Calculated properties

1. Si (silicon), interstitial hafnium atom, charge +1, spin 3/2, about Td symmetry, nucleus: Si with 4 Si at 2.34 to 2.46 Å and 1 Hf at 2.80 Å, 2.8 Å from the atom with the most spin, mean of 6 alike: HSE06 (remark: the isotropic part lacks core polarization) isotropic hyperfine constant a(²⁹Si) -0.17 MHz, anisotropic ²⁹Si hyperfine constant b (A∥ = a + 2b) -4.05 MHz
2. alpha-quartz silicon dioxide (P3₂21), oxygen–hafnium defect pair (Oᵢ–Hf_Si), charge -1, spin 1/2, about C1 symmetry, nucleus: Si with 5 O at 1.65 to 1.79 Å, 1.79 Å from the atom with the most spin: HSE06 (remark: the isotropic part lacks core polarization) isotropic hyperfine constant a(²⁹Si) 43.4 MHz, anisotropic ²⁹Si hyperfine constant b (A∥ = a + 2b) -1.36 MHz
3. beta-silicon nitride (P6₃/m), hydrogen–aluminum defect pair (Hᵢ–Al_Si), charge -1, spin 1/2, about Cs symmetry, nucleus: Si with 4 N at 1.73 to 1.74 Å, 2.71 Å from the atom with the most spin: PBEsol on HSE06 geometries (remark: this charge is never the stable one; the isotropic part lacks core polarization) isotropic hyperfine constant a(²⁹Si) -1.68 MHz, anisotropic ²⁹Si hyperfine constant b (A∥ = a + 2b) -0.46 MHz
4. 4H-silicon carbide, vacancy–titanium defect pair (v_C–Ti_Si), 4H polytype, charge +1, spin 1/2, on the hexagonal site of C and the quasi-cubic site of Si, about Cs symmetry, nucleus: Si with 4 C at 1.89 to 1.91 Å, 3.37 Å from the atom with the most spin: PBEsol on HSE06 geometries (remark: the isotropic part lacks core polarization) isotropic hyperfine constant a(²⁹Si) -12.0 MHz, anisotropic ²⁹Si hyperfine constant b (A∥ = a + 2b) -0.75 MHz